monoclinic S1 Sb2 Te2 (P2$_{1}$/m) was studied in r2SCAN, where its highest Gamma-point phonon wavenumber of the calculated cell equals 271.9 cm⁻¹.